At the HSE06 ΔSCF on r2SCAN geometries level, a Ga atom (neighbours O at 1.82, 1.84, 1.87 and 1.88 Å; nearest metal Zn at 2.81 Å) in low-density a-InGaZnO<sub>4</sub> model with ρ = 4.75 g·cm⁻³ (undefected host, quenched structure no. 4) (remark: not checked against measurements; a learned potential made the glass) shows a Ga 2p core-level shift (CLS) from the mean Ga binding energy in the pristine film of -0.09 eV.